Simulation summary

Formula, Space group, System, Functional, Result, measured
Sn3HfS6Se2, P3m1, "(10-10) biaxial strain, ε = -1.5%", HSE06+D3, calculated smallest direct gap 1.628 eV; E(ε) − E(0) 3.083 meV atom⁻¹; average in-plane stress (tensile positive) -1.204 GPa, -
paraelectric lithium tantalate, -, -, GW (G0W0 from PBE), calculated smallest direct gap 4.726 eV, LiTaO3 (R3c): smallest direct gap = 4.9 eV (298 K)